First-principles data

Q: What does optB88-vdW//rev-vdW-DF2 give for Rh(C2H4)2(acac)* on Rh(111) with 10.2 pre-adsorbed H* per nm² (1.57 nm² cell, acac: acetylacetonate) (remark: the same calculation in rev-vdW-DF2 missed its lab check on clean surfaces; it may split as it lands)?
A: The change in adsorption energy from the clean surface (positive if weaker) is 0.31 eV.

Task: estimate the optB88-vdW//rev-vdW-DF2 result for H2O adsorbed on Mo(321) precovered with 1.2 C6H6 per nm² (1.67 nm² cell) (remark: the same calculation in rev-vdW-DF2 missed its lab check on clean surfaces; the clean surface's cell may differ in width).
Answer: change in adsorption energy from the clean surface (positive if weaker) -0.08 eV

Q: What does r²SCAN+rVV10//rev-vdW-DF2 give for N2O adsorbed on Ru(0001) precovered with 9.8 O per nm² (1.02 nm² cell) (remark: the same calculation in rev-vdW-DF2 missed its lab check on clean surfaces; an adsorbed state may be short-lived)?
A: The change in adsorption energy from the clean surface (positive if weaker) is 0.57 eV.

Task: estimate the r²SCAN+rVV10//rev-vdW-DF2 result for SiH3Cl/Mo3Si(110) (Si-terminated, Si precoverage 8.9 nm⁻²) (surface cell area 1.35 nm²) (remark: the same calculation in rev-vdW-DF2 missed its lab check on clean surfaces; it binds differently on the clean surface).
Answer: change in adsorption energy from the clean surface (positive if weaker) 1.30 eV

Task: estimate the r²SCAN+rVV10//rev-vdW-DF2 result for atomic I adsorbed on Si-terminated CoSi2(111) precovered with 2.7 Me-amd per nm² (1.49 nm² cell, Me-amd: N,N'-dimethylacetamidinate) (remark: the same calculation in rev-vdW-DF2 missed its lab check on clean surfaces; the layer rearranges into a lower form than its reference; the layer has a lower arrangement that the search missed; the clean surface's cell may differ in width).
Answer: change in adsorption energy from the clean surface (positive if weaker) -0.21 eV

Task: estimate the RPBE//rev-vdW-DF2 result for Ru(CH3C(CH)C(CH2)CH3) adsorbed on Ru/Si-terminated CsCl-type RuSi(110) precovered with 14.4 Si per nm² (surface cell area 0.97 nm²) (remark: the same calculation in rev-vdW-DF2 missed its lab check on clean surfaces; the surface itself rearranges; an adsorbed state may be short-lived; it binds differently on the clean surface).
Answer: change in adsorption energy from the clean surface (positive if weaker) -1.49 eV

Q: What does optB88-vdW//rev-vdW-DF2 give for Ir(C2H4)2(acac) adsorbed on Ir(211) precovered with 5.5 H per nm² (1.82 nm² cell, acac: acetylacetonate) (remark: the same calculation in rev-vdW-DF2 missed its lab check on clean surfaces; it may split as it lands)?
A: The change in adsorption energy from the clean surface (positive if weaker) is 1.11 eV.

Q: What does rev-vdW-DF2 give for adsorbed Si3H8 on a NiSi(111) surface terminated by nickel and silicon and already carrying 1.9 acetylacetonate ligands per square nanometer (1.54 nm² cell, acac: acetylacetonate) (remark: this method missed its lab check on clean surfaces; an adsorbed state may be short-lived; the clean surface's cell may differ in width)?
A: The change in adsorption energy from the clean surface (positive if weaker) is 0.08 eV.

Task: estimate the rev-vdW-DF2 result for SiH2I2 adsorbed on Si-terminated C54-TiSi2(111) precovered with 10.3 Cl per nm² (1.36 nm² cell) (remark: this method missed its lab check on clean surfaces; the surface itself rearranges; the layer rearranges into a lower form than its reference; a pose with a barely broken bond is lower; an adsorbed state may be short-lived; it may split as it lands; the layer has a lower arrangement that the search missed; may include a further rebuilding of the surface; it binds differently on the clean surface).
Answer: change in adsorption energy from the clean surface (positive if weaker) 0.01 eV

Q: What does rev-vdW-DF2 give for Al(CH3)2 adsorbed on Al-terminated θ-CuAl2(001) precovered with 2.2 hfac per nm² (1.83 nm² cell, hfac: hexafluoroacetylacetonate) (remark: this method missed its lab check on clean surfaces; the layer rearranges into a lower form than its reference; the layer has a lower arrangement that the search missed; the search may have missed a lower arrangement of the layer; the clean surface's cell may differ in width)?
A: The change in adsorption energy from the clean surface (positive if weaker) is -0.05 eV.

Task: estimate the optB88-vdW//rev-vdW-DF2 result for SiH4 on Ni-terminated δ-Ni2Si(100) (b < a < c setting) with 13.4 Si nm⁻² preadsorbed (surface cell area 1.05 nm²) (remark: the same calculation in rev-vdW-DF2 missed its lab check on clean surfaces; it binds differently on the clean surface).
Answer: change in adsorption energy from the clean surface (positive if weaker) 1.21 eV

Q: What does rev-vdW-DF2 give for SiH4 on the N(CH3)2-modified NbSi2(10-12) slab (silicon termination, initial N(CH3)2 surface density 3.9 per nm²) (surface cell area 1.53 nm²) (remark: this method missed its lab check on clean surfaces; the layer rearranges into a higher form than its reference, and a lower one may exist; it may split as it lands; an adsorbed state may be short-lived)?
A: The change in adsorption energy from the clean surface (positive if weaker) is 0.55 eV.

Task: estimate the r²SCAN+rVV10//rev-vdW-DF2 result for a CH3 surface species on the mixed Al–Sc termination of Al3Sc(111) with cyclopentadienyl (Cp) preadsorbed at an areal density of 3.0 nm⁻² (surface cell area 2.03 nm²) (remark: the same calculation in rev-vdW-DF2 missed its lab check on clean surfaces; the surface itself rearranges; may include a further rebuilding of the surface; the clean surface's cell may differ in width).
Answer: change in adsorption energy from the clean surface (positive if weaker) 0.18 eV